Computed values

[transition-state theory on RPBE with PBEsol's prefactor] single rhodium adatom on rhodium (111) with antimony on a quarter of the top-layer lattice sites (remark: not checked against measurements; the added element's arrangement is assumed; only a scale, as the barrier is under 3 kT): adatom hop rate per path along the easy diffusion direction at 250 °C = 8.9e+10 s⁻¹, adatom hop rate per path along the easy diffusion direction at 400 °C = 1.7e+11 s⁻¹
[transition-state theory on HSE06-D3(BJ)//r2SCAN+rVV10] a-Si3N4 with an areal density of 4.3 per nm² for NH2 and 4.3 per nm² for NH, RuO4 adsorbed on a full inhibitor layer of butylamine (bound by BuNH2 → C4H11N*; 1.7 per nm²), cell footprint 1.16 nm² (remark: not checked against measurements; one patch of a glass that a learned potential made; the adsorbed precursor is ionized, so this holds only at about one per cell; the slab has a lower form; with estimated vibrations): Arrhenius parameter Ea of molecular desorption at 250 °C = 0.97 eV, log10 of the molecular desorption rate constant in s⁻¹ at 150 °C = 3.8, log10 of the molecular desorption rate constant in s⁻¹ at 250 °C = 6.1, log10 of the molecular desorption rate constant in s⁻¹ at 350 °C = 7.5
[r2SCAN-D4//ωB97X-D3(BJ)] gas-phase dissociative ionization e⁻ + SiMe2(OMe)2 → SiMe(OMe)2⁺ + CH3 + 2 e⁻ (remark: not checked against measurements): reaction threshold energy from thermochemistry at 0 K = 9.80 eV
[scalar-relativistic CCSD(T)] an isolated pair of neutral Na and Sr atoms, lowest electronic state found, relative to the separate atoms (remark: not checked against measurements): V(r = 1.3 Å) = 30.47 eV, V(r = 1.4 Å) = 21.83 eV, V(r = 1.5 Å) = 15.78 eV, V(r = 1.6 Å) = 11.59 eV, V(r = 1.8 Å) = 6.675 eV, V(r = 2 Å) = 4.195 eV
[r2SCAN+rVV10] ZrO2 in the antipolar Pbca structure with a cation-site Ge doping level of 18.8%, relaxed lattice parameters and positions (zero stress), one Zr26Ge6O64 SQS, no configurational averaging (remark: not checked against measurements): shortest lattice parameter of the pseudocubic cell = 5.011 Å, intermediate pseudo-cubic cell parameter = 5.080 Å, longest pseudocubic lattice constant = 5.173 Å
[harmonic transition-state theory on r2SCAN+rVV10//rev-vdW-DF2] SiHCl3* → SiCl3* + H* on the Si-terminated C54-TiSi2(111) surface (remark: the same calculation in rev-vdW-DF2 missed its lab check on barriers; an adsorbed state has a lower form, perhaps behind a barrier; a pose with a barely broken bond is lower; an earlier saddle may be higher; only an estimate, as no saddle converged): log10 kf(200 °C) in s⁻¹ = 12.4, log10 kf(300 °C) in s⁻¹ = 12.3, log10 kf(400 °C) in s⁻¹ = 12.3
[optB88-vdW on rev-vdW-DF2 geometries] bare Cu(111), ordered monolayer of the alkyne C20H38 (R-C≡CH → RCC* + ½ H2, R = octadecyl), 5.21 molecules per nm², 2 per cell (remark: this kind of calculation missed its lab check; such changes were mostly too negative; noisy by about 0.05 eV): change in work function after coating (Δφ) = -1.86 eV
[HSE] rutile TiO2, C_Ti, Δμi = 0 for all elements, relative to the elemental phases (remark: a hybrid suits this metal reservoir poorly; not checked against measurements): defect formation energy at mid-gap = 6.84 eV, defect charge state q (EF at midgap) = 0.00 e, formation energy at the VBM for charge state +4 = 3.25 eV, formation energy at the VBM for charge state 0 = 6.84 eV
[RPBE//rev-vdW-DF2] decomposition of adsorbed CH3CCHCCH3 to adsorbed CH3CCH and adsorbed CH3C on Al/Ni-terminated NiAl(110): Ea from the adsorbed reactant = 0.70 eV
[r2SCAN+rVV10] H-containing amorphous SiOCN (11 at.% H, simulated as Si40O40N18C10H14), one CH4 molecule, at rest in the deepest energy well of a single cell, centered 2.6 Å from the closest atom of the undisturbed matrix, with a closest H–H contact of 2.35 Å (remark: the glass is a bond-switching model): highest harmonic vibrational wavenumber of the guest in the rigid glass = 3140 cm^-1, ω_harm of the guest (2nd highest mode, fixed host) = 3130 cm^-1, harmonic vibrational frequency of the guest's 3rd highest mode with the glass atoms frozen = 3120 cm^-1, 4th largest harmonic wavenumber of the guest species with the host immobilized = 3000 cm^-1, 5th largest harmonic wavenumber of the guest species with the host immobilized = 1550 cm^-1, 6th largest harmonic wavenumber of the guest species with the host immobilized = 1540 cm^-1
[r2SCAN+rVV10] H-terminated Si(111) with one H per top-layer Si atom, etch step H(g) → H (on its neighbour Si), with none of the surface's bonds parted (the first reaction of H• near the Si-Si back bond of (*Si)3SiH), simulation cell with a 1.15 nm² cross-section parallel to the surface (remark: this method missed its lab check on barriers; another bond may react more easily; no saddle was found; semilocal DFT tends to lower or remove radicals' barriers): barrier height measured from the initial state of the reaction path = 0.00 eV
[LAK] CdI2-type PdTe2, structure optimized with r2SCAN (remark: without dispersion, so weakly bound layers or chains may lie too far apart): mean Fermi velocity vF = 8.17 ×10⁵ m/s
[HSE06 + Boltzmann transport with a constant relaxation time] Na3Cu4S4 [Pbam], DFT-r2SCAN optimised structure, c0 < a0 < b0 (remark: the same calculation in r2SCAN missed its lab check on Hall coefficients for a constant mean free path; the mean Hall coefficient's sign depends on the scattering that is assumed; so anisotropic that a polycrystal's value can lie far from the mean; numerically unsure, as it hardly conducts in one direction): ordinary low-field Hall coefficient RH for B ∥ a at 295 K (negative for electrons) = -0.115 ×10⁻¹⁰ m³/C, low-field Hall coefficient R0 for H ∥ b at T = 295 K = -3.27 ×10⁻¹⁰ m³/C, normal Hall coefficient at 295 K in a weak magnetic field parallel to c (negative for n-type conduction) = 173 ×10⁻¹⁰ m³/C, ordinary RH at 295 K (low-field limit, directional average, negative if electron-like) = 56.4 ×10⁻¹⁰ m³/C
[r2SCAN-D4//PBE0-D3(BJ)] gas-phase reaction Al(N(CH3)2)2(Me-amd) → Al(N(CH3)2)2 + Me-amd, Me-amd: N,N'-dimethylacetamidinate (remark: not checked against measurements): ΔH_298K of reaction = 459.0 kJ mol⁻¹
[r²SCAN] Ir [Fm-3m], in biaxial tension in (100), equal strains in the plane, free along its normal: interatomic distance of the Ir-Ir neighbours stretched most by the load at 0% biaxial strain = 2.718 Å, interatomic distance of the Ir-Ir neighbours stretched most by the load at 0.8% biaxial strain = 2.739 Å, interatomic distance of the Ir-Ir neighbours stretched most by the load at 2% biaxial strain = 2.772 Å, interatomic distance of the Ir-Ir neighbours stretched most by the load at 4% biaxial strain = 2.826 Å, interatomic distance of the Ir-Ir neighbours stretched most by the load at 6% biaxial strain = 2.881 Å
[r2SCAN+rVV10] hydrogen-terminated Si(001)-2×1 surface, reaction SiHCl3(g) + H* → SiHCl2* + HCl(g) (exchange with a surface group; the two bonds swap partners) at a surface Ge atom next to Si, cell cross-section 2.36 nm² parallel to the surface: formed Si-Ge bond length in the final state (FS) = 2.37 Å
[rev-vdW-DF2] cyclo[C(C(CH2)(CH3))CHCHC(CH3)CHCH]/Ru(0001) adsorption system (remark: this method missed its lab check): adsorption energy (negative values indicate binding) = -3.99 eV, E_form using CH4 gas and H2 gas as references = 5.97 eV
[HSE] GaN, Ag_i, lowest formation energy configuration for each q (remark: not checked against measurements): change in charged-state formation energy at EF = VBM, q = +1, hydrostatic ΔV/V = -1.5% = 368 meV, change in charged-state formation energy at EF = VBM, q = +1, hydrostatic ΔV/V = +1.5% = -354 meV, change in defect formation energy at -2% biaxial strain in the (001) plane for charge state +1, with the Fermi level at the VBM = 650 meV, change in defect formation energy at +2% biaxial strain in the (001) plane for charge state +1, with the Fermi level at the VBM = -521 meV, ΔE_form (-1% strain, uniaxial stress ∥ [100], q = +1, EF at VBM, most stable orientation) = 136 meV, ΔE_form (+1% strain, uniaxial stress ∥ [100], q = +1, EF at VBM, most stable orientation) = -82 meV
[PBEsol on r2SCAN geometries] CoSi2 [Fm-3m], Sn diffusion by exchange with a vacancy, replacing silicon, with a silicon-site vacancy as its partner (remark: the same calculation in r2SCAN missed its lab check; a structure wasn't relaxed in its final electronic state): extrinsic diffusion activation energy (fixed vacancy concentration) = 1.02 eV
[harmonic transition-state theory on rev-vdW-DF2] the reaction Al(CH3)2Cl* + RhF6* → Al(CH3)2ClF* + RhF5* on Al/Rh-terminated RhAl(110) (remark: this method missed its lab check on barriers; no saddle, as the path falls straight to the products; further bonds break past the saddle): common logarithm of the rate constant of the back reaction in s⁻¹ per site, at 300 °C and unit coverages = -21.1
[ωB97M-V//ωB97X-D3(BJ)] gas-phase dissociative ionization e⁻ + MgMeCl → MgCl + CH3⁺ + 2 e⁻ (remark: not checked against measurements): reaction threshold energy from thermochemistry at 0 K = 12.56 eV
[rev-vdW-DF2] stack of α-In2Se3-type Ga2Se3 (fourfold side up), α-In2Se3-type Ga2Se3 (fourfold side down) and α-In2Se3-type Ga2Se3 (fourfold side up) (bottom to top) in AcBbA BcCaB CbAaC stacking, anion positions in capital letters, lowest atomic plane first (remark: not checked against measurements): unit-cell parameter frozen at the single-layer value = 3.808 Å, areal binding energy per interlayer interface = 16.70 meV/Å^2, ΔV (top vacuum − bottom vacuum) = 1135.0 mV, out-of-plane 2D polarization (positive upward) = 10.05 pC/m
[r2SCAN+rVV10] (101)-oriented alpha-cristobalite SiO2 with 4.9 Q3 Si-OH surface sites per nm², band of the rock of CH3 bonded to N (mixed with the antisymmetric deformation of CH3 bonded to N; the highest in wavenumber of 3 such; one mode per cell) at the reacting site after the step O-H* + Mo(NtBu)2(NMe2)2 → O-Mo(NtBu)2(NMe2)* + HNMe2, cell covering 1.6 square nanometres (remark: the product may have lower forms): portion of the band attributable to the stated motion = 57 %
[ωB97M-V/SMD//B3LYP-D4] aqueous-phase scission of the indium–phosphorus bond in InCl2(H2O)-PH2 (a molecular model for InP) by the OH⁻ ion, 3 more waters included explicitly, 1 mol dm⁻³ etchant, proceeds by hydrolysis (remark: this method missed its lab check; the metal has fewer neighbors than in many solids, so may react far more easily than its film; the metal may hold too few waters; ωB97M-V's barriers on metals are below measured ones): electronic part (gas phase) of the Gibbs activation barrier at 25 °C = 163.1 kJ mol⁻¹, continuum solvation correction ΔΔG_solv to the free-energy barrier at 25 °C = -53.7 kJ mol⁻¹, zero-point correction to the Gibbs free energy barrier at 25 °C = -12.2 kJ mol⁻¹, thermal correction to ΔH‡ at 25 °C (ZPE not included) = -3.7 kJ mol⁻¹, contribution of the entropy of activation to ΔG‡ at 25 °C (−TΔS‡) = 8.2 kJ mol⁻¹
[HSE06 on r2SCAN geometries] InGaZnO4 in the amorphous phase, O atom (bonded to 2 In and 2 Zn; 3.49 Å from the defect) at interstitial H (charge -1; as a hydroxyl; nearest metals Zn at 2.4 Å, Ga at 2.6 Å, In at 2.6 Å, In at 2.9 Å and Zn at 3.2 Å) (remark: such values missed their lab check; a learned potential made the glass; it may ionize in a larger cell; metals trap two of the electrons, and in HSE06 such forms are almost never as stable as charge +1; includes a lasting rearrangement of the glass): ¹⁷O QCC (C_Q) = 0.87 MHz
[ωB97M-V//r2SCAN+rVV10] amorphous Al2O3 with 7.2×10¹⁴ OH/cm², full inhibitor layer of methanethiol (bound by MeSH + OH* → CH3S* + H2O), supercell area 1.11 nm², surface density 4.5 molecules per nm² (remark: r2SCAN+rVV10 missed its lab check on layers' densities and losses; one patch of a glass that a learned potential made; the full layer is unfavourable at 200 °C and 100 Pa; the slab has a lower form): mean ΔE_rxn per molecule = 0.25 eV, adsorption reaction energy of the weakest-bound molecule in the layer (negative = exothermic) = 0.25 eV
[one-shot HSE06 on r2SCAN+rVV10 orbitals and geometries] a free-standing (110) film of 16 cation layers cut from rock salt (Fm-3m) ZnO, bare (remark: this method missed its lab check; the k-mesh can miss a band edge): E_vac − E_VBM(bulk) averaged over both surfaces = 6.65 eV
[ωB97M-V/SMD//B3LYP-D4] aqueous oxidation of the Si-Si bond of Si(OSiH3)2(SiH3)-SiH3 (a cluster model of silicon under its native oxide) by H2O2, 3 more waters included explicitly, 1 mol dm⁻³ etchant, oxidation proceeds stepwise (remark: this method missed its lab check; the change with temperature is unreliable): Gibbs energy of activation at 80 °C taken as the largest increase from the reactants or any preceding minimum = 114.4 kJ mol⁻¹, log₁₀(k_TST/s⁻¹) per bond (80 °C, [etchant] = 1 M) = -4.1
[HSE] F on Se's site in free-standing monolayer 1T-HfSe2 (remark: a carrier spreads over the cell; such sites, shapes and spins missed their lab check): net magnetic moment from spin at q = 0 = 1 μB, minimum F–Hf distance for defect charge 0 = 2.18 Å, Bader charge on F (q = 0) = -0.83 e
[transition-state theory on PBE0-D3(BJ)] gas-phase reaction MoF6 + H2O → MoF5(OH) + HF (remark: not checked against measurements; the barrier from the reactants' complex may be much higher): log10 of the effective first-order rate constant in s⁻¹ for 100 Pa of coreactant at 200 °C = -4.2, log10 of the effective first-order rate constant in s⁻¹ for 100 Pa of coreactant at 300 °C = -3.0, log10 of the effective first-order rate constant in s⁻¹ for 100 Pa of coreactant at 400 °C = -2.1
[r2SCAN-D4//PBE0-D3(BJ)] the gas-phase reaction Rh(MeCp)(chd) + H2 → RhH(chd) + MeCpH, chd: 1,3-cyclohexadiene (remark: not checked against measurements): ΔH_298K for the reaction = 240.6 kJ mol⁻¹
[r²SCAN] In-Zn-O in the amorphous phase (In:Zn at. ratio 1:1), O atom (bonded to 3 In and 1 Zn; 3.65 Å from the defect) at an O vacancy holding one H (charge -1; as H on metal; the missing O was bonded to 4 In; nearest metals In at 1.9 Å, In at 2.1 Å, In at 2.3 Å, In at 2.6 Å and Zn at 3.1 Å) (remark: not checked against measurements; a learned potential made the glass; it may ionize in a larger cell; metals trap two of the electrons, and in HSE06 such forms are almost never as stable as charge +1; without the cell's charged background, about 0.2 eV higher per unit of positive charge; with the core hole its sign may differ): O 1s XPS binding energy shift (initial-state approximation) referenced to the mean of all O sites in the defect-free film = -0.13 eV, initial-state O 1s core-level binding energy shift relative to the same atom in the defect-free structure = -0.38 eV